Computed values

rev-vdW-DF2 predicts that Fe2Ni3Ag in P4/mmm has a DOS near E_F (about ±0.2 eV) of 0.783 states/eV per atom, a spin polarisation in the vicinity of the Fermi level of -53.26 % and a maximum spin magnetic moment on a single atom of 2.553 Bohr magnetons.

r2SCAN meta-GGA gives Zr2PtPdSi2 in Pmn21 a bulk modulus B_0 of 184 GPa.